Computed values

Formula & Case & Theory & Remark & Quadrupole coupling C_Q of ¹⁷O [MHz] \\
\hline
amorphous InGaZnO4 of low density (4.75 g/cm³) & O atom (bonded to 2 In and 1 Zn at 1.94 to 2.07 Å), defect-free, quenched sample 5 & HSE06 on r2SCAN geometries & such values missed their lab check; a learned potential made the glass; the sign means little, as η is near 1 & -5.82 \\